Simulation summary

According to BLYP, B82 Ni₂In (remark: doubtful: the average over energy may be far from the value at the Fermi level itself, and can even change the other way) has a DOS within ~0.2 eV of EF of 0.640 states/eV per atom.
At the WC level, TiNiCuAl (space group P4mm) shows a magnetic moment of 0.13 Bohr magnetons per atom.
At the PET-OMat-S (machine-learned potential) level, RuV₄TaO₁₂ (space group Cmmm) shows an average volume per atom of 10.8 Å³/atom.
According to PET-MAD-S 1.6 (machine-learned potential), TaNbN2 (space group P-6) (-1.5% biaxial strain in the (0001) plane) has a total energy per atom referenced to zero strain of 10.32 meV atom⁻¹ and a mean in-plane stress (negative in compression) of -9.710 GPa.
According to HSE06 hybrid DFT, TaVO₅ (space group Pm) (lattice parameters set to TaNbO₅ values) has a theoretical smallest direct gap of 1.867 eV.
According to r²SCAN+rVV10, Pb₂InTaO₆ (space group P4/mmm) (remark: doubtful) has a CBM effective mass of 0.48 m_e.
According to r²SCAN+D3(BJ), SrSbSe₂F (space group P4/nmm) (-1.2% (001) biaxial strain) has a total energy per atom referenced to zero strain of 2.530 meV atom⁻¹ and a mean in-plane stress (negative in compression) of -1.508 GPa.
At the PET-OMat-S (machine-learned potential) level, TaRu₂Al (space group P4/mmm) (shear strain of +1.8% between the [100] and [001] directions) (remark: without LO-TO splitting) shows a highest phonon wavenumber at q = 0 (without LO–TO splitting) of 352 1/cm.